First-principles data

With r²SCAN-L, we obtain for Al$_5$PtRu$_4$ (P4/mmm, tetragonal) (on the lattice of Co4PtAl5) a density of states within about 0.2 eV of the Fermi level of 0.508 states/eV per atom.

Calculations on NbTiSr$_2$O$_6$ (I4/m, tetragonal) with hybrid DFT (HSE06) yield a density of states within about 0.2 eV of the Fermi level of 0.166 states/eV per atom.

With DFT (PBEsol), we obtain for Re3Si4 (I4/mmm) a density of states within about 0.2 eV of the Fermi level of 0.374 states/eV per atom.

With BLYP, we obtain for ZnPdPtTi (I$\bar{4}$m2, tetragonal) (on the lattice of ScPtPdZn) a density of states within about 0.2 eV of the Fermi level of 0.855 states/eV per atom and a mean Fermi velocity of 2.012 10⁵ m/s.

With DFT (PBEsol), we obtain for Pt$_3$Ir$_5$ (P4/mmm, tetragonal) a density of states within about 0.2 eV of the Fermi level of 1.253 states/eV per atom, a shear modulus (Hill average) of 159.5 GPa, a Young's modulus (Hill average) of 414.3 GPa, an elastic constant C11 of 564.6 GPa, an elastic constant C12 of 210.2 GPa and an elastic constant C13 of 261.9 GPa.

Calculations on Cu$_3$Au (Pmm2, orthorhombic) (on the lattice of AuAg3) with SCAN+rVV10 yield a density of states within about 0.2 eV of the Fermi level of 0.300 states/eV per atom and a mean Fermi velocity of 9.552 10⁵ m/s.

Calculations on ordered In$_{0.25}$Ga$_{0.75}$P$_{0.25}$Sb$_{0.75}$ (Amm2, orthorhombic) (on the lattice of InGa3PAs3) with DFT (PBEsol) yield a density of states within about 0.2 eV of the Fermi level of 0.121 states/eV per atom.

With DFT (r2SCAN), we obtain for W$_2$N (P6$_3$/mmc, hexagonal) (+4.5% biaxial strain in the (10-10) plane, other dimensions held) a density of states within about 0.2 eV of the Fermi level of 0.588 states/eV per atom, an energy relative to the unstrained cell of 117.8 meV/atom and a mean in-plane stress, positive in tension of 30.89 GPa.

With DFT (r2SCAN), we obtain for Pt2Si (I4/mmm) a density of states within about 0.2 eV of the Fermi level of 0.320 states/eV per atom and a mean Fermi velocity of 8.283 10⁵ m/s.

With DFT (r2SCAN), we obtain for Ga$_2$PdRu (P4/mmm, tetragonal) a density of states within about 0.2 eV of the Fermi level of 0.330 states/eV per atom.

With DFT-LDA, we obtain for Pd$_5$CuTi$_2$ (I4/mmm, tetragonal) (-2.4% biaxial strain in the (001) plane) a density of states within about 0.2 eV of the Fermi level of 1.229 states/eV per atom, a spin polarisation near the Fermi level of 27.96 % and a largest spin moment on one atom of 0.267 μB.

With DFT (PBEsol), we obtain for PtRhFeV (Pmmm, orthorhombic) (+1% uniaxial strain along [001]) (remark: doubtful) a density of states within about 0.2 eV of the Fermi level of 0.568 states/eV per atom, a mean Fermi velocity of 3.571 10⁵ m/s, a spin polarisation near the Fermi level of -53.14 %, a largest spin moment on one atom of 2.527 μB, an energy relative to the unstrained cell of 1.023 meV/atom and a uniaxial stress, positive in tension of 2.467 GPa.

With hybrid DFT (HSE06), we obtain for CaLu2Ru (P4/mmm) a density of states within about 0.2 eV of the Fermi level of 0.414 states/eV per atom.

With hybrid DFT (HSE06), we obtain for RhFeBaP$_2$ (I$\bar{4}$m2, tetragonal) a density of states within about 0.2 eV of the Fermi level of 0.251 states/eV per atom.

With rSCAN, we obtain for Co$_2$MoTi$_3$ (Fmm2, orthorhombic) a density of states within about 0.2 eV of the Fermi level of 1.224 states/eV per atom.

Calculations on TiRuCoP2 (I-4m2) (on the lattice of ScRuCoP2) with hybrid DFT (HSE06) yield a density of states within about 0.2 eV of the Fermi level of 0.365 states/eV per atom.

Calculations on body-centered cubic Sr with DFT (PBEsol) yield a density of states within about 0.2 eV of the Fermi level of 1.145 states/eV per atom, a mean Fermi velocity of 2.921 10⁵ m/s, a shear modulus (Hill average) of 7.38 GPa, a Young's modulus (Hill average) of 18.61 GPa, an energy relative to the fcc structure of 0.97 meV/atom and a Poisson's ratio (Hill average) of 0.260. Experimentally, Sr (fcc, Fm-3m) has a Young's modulus of 16 GPa and a Poisson's ratio of 0.28 (polycrystal). Experimentally, Sr (α (A1), Fm-3m) has a shear modulus of 6.03 GPa (298 K).

With hybrid DFT (HSE06), we obtain for V$_3$Ti$_2$C$_4$ (C2/m, monoclinic) (at 12 GPa) a density of states within about 0.2 eV of the Fermi level of 0.285 states/eV per atom.

Calculations on AlSc$_2$CaO (P4/mmm, tetragonal) with hybrid DFT (HSE06) yield a density of states within about 0.2 eV of the Fermi level of 0.404 states/eV per atom, a shear modulus (Hill average) of 61.52 GPa, a Young's modulus (Hill average) of 149.4 GPa, an elastic constant C11 of 155.9 GPa, an elastic constant C12 of 79.69 GPa and an elastic constant C13 of 37.10 GPa.

With AM05, we obtain for Pt$_2$LaSrSb$_2$ (P$\bar{3}$m1, trigonal) a density of states within about 0.2 eV of the Fermi level of 0.484 states/eV per atom.

Calculations on Ag$_2$Zr$_2$Ca (I4/mmm, tetragonal) with DFT (r2SCAN) yield a density of states within about 0.2 eV of the Fermi level of 1.036 states/eV per atom, a Drude plasma energy (mean over directions) of 3.824 eV, a Drude plasma energy (in the basal plane) of 4.126 eV, a Drude plasma energy (along c) of 3.132 eV, a resistivity times mean free path, ρλ (mean over directions) of 13.28 10⁻¹⁶ Ω m² and a resistivity times mean free path, ρλ (in the basal plane) of 11.95 10⁻¹⁶ Ω m².

With hybrid DFT (HSE06), we obtain for Hf$_2$Ge (I4/mcm, tetragonal) (-3% biaxial strain in the (001) plane, other dimensions held) a density of states within about 0.2 eV of the Fermi level of 0.336 states/eV per atom, an energy relative to the unstrained cell of 38.12 meV/atom and a mean in-plane stress, positive in tension of -11.30 GPa.

Calculations on SnNb$_4$C$_2$P (P$\bar{6}$m2, hexagonal) (on the lattice of Nb4GaC2P) with optB88-vdW yield a density of states within about 0.2 eV of the Fermi level of 0.420 states/eV per atom.

Calculations on Cr$_3$Ta$_4$ (P6/mmm, hexagonal) (+3.6% uniaxial strain along [0001]) with HISS+SOC yield a density of states within about 0.2 eV of the Fermi level of 0.549 states/eV per atom, an energy relative to the unstrained cell of 20.34 meV/atom and a uniaxial stress, positive in tension of 11.80 GPa.